Calculated properties

We ran ωB97M-V//r2SCAN+rVV10 on the ligand transfer O* + Hhfac → O-H* + hfac*, which hands hfac to a top Mo atom (originally bonded to 6 O) on bare (010) face of alpha-phase MoO<sub>3</sub> (A = 1.29 nm² per surface cell) (remark: not checked against measurements; a surface atom is also pulled from its site; the slab may be too thin) and found that its ΔE<sub>rxn</sub> (separated reactants → product) is 0.66 eV.
When F on O's site in amorphous Ga-Zn oxide (Ga:Zn = 1:1) (charge +1, as a fluoride ion, with F bonded to Zn at 1.91 Å, Ga at 2.05 Å) is calculated with r²SCAN (remark: a learned potential made the glass), the highest harmonic wavenumber of the defect with the host atoms frozen is 428 1/cm and the net atomic charge of that F from Bader analysis is -0.79 e.
When wurtzite AlN with In on 16.7% of the cation sites, with the dopants filling adjacent basal planes in turn (stress-free, Al40In8N48 cell) is calculated with LDA, the open-circuit longitudinal sound velocity along the c axis is 9.55 km/s.
When rutile-phase TiO<sub>2</sub> containing 2 Al in place of Ti and 1 vacant O site per 16 formula units (energetically preferred among sampled configurations, (110) thin film coherent with RuO<sub>2</sub>, Cm structure, axes a ≤ b of the rutile parent cell) is calculated with PBEsol (remark: the same calculation in PBEsol on the r2SCAN+rVV10 structure missed its lab check; the rutile cell can't hold a distortion that may lower it; for one orientation of the dopants), the ion-clamped dielectric constant in the a direction is 6.28, the relative permittivity at optical frequencies for E ∥ b is 6.28 and the high-frequency dielectric constant along c is 6.99.
We ran RPBE//rev-vdW-DF2 on splitting of chemisorbed AlCl2I into adsorbed AlClI and a chlorine adatom on Al-terminated Al3Ta(110) (remark: this method puts whole depositions too far uphill) and found that its ΔE of reaction with adsorbates at infinite separation is 0.34 eV.
We ran HSE06-D3(BJ)//r2SCAN+rVV10 on the reaction O-H* + Hf(MeCp)2Me(OMe) → O-Hf(MeCp)2(OMe)* + CH4 (Hf(MeCp)2Me(OMe) = methoxo(methyl)bis(methylcyclopentadienyl)hafnium) on methylated amorphous SiO2 (a model of SiOCH), with 2.8 Si-CH3 and 1.4 OH per nm² (1.45 nm² cell) (remark: not checked against measurements; one patch of a glass that a learned potential made; the slab may have a lower form) and found that its reaction energy with the products still adsorbed, referenced to the separated reactants is -2.78 eV, its ΔE, separated reactants → separated products is -2.59 eV and its desorption energy of the gaseous by-product is 0.19 eV.
When an O atom (bonded to 2 Ge at 1.73 to 1.74 Å with an angle of 142°; 5.7 Å into the amorphous GeO2 from the interface) in a stack of GeO<sub>2</sub> on (111) germanium is calculated with HSE06 (remark: one small model of the interface), the ground-state IAO charge of O is -0.83 e.
We ran ωB97M-V//ωB97X-D3(BJ) on bond cleavage in gaseous ZnCl(OCH<sub>2</sub>CF<sub>3</sub>)⁻ yielding Zn(OCH<sub>2</sub>CF<sub>3</sub>)⁻ and a neutral Cl atom (remark: not checked against measurements) and found that its ΔE<sub>diss</sub>(0 K) is 3.48 eV.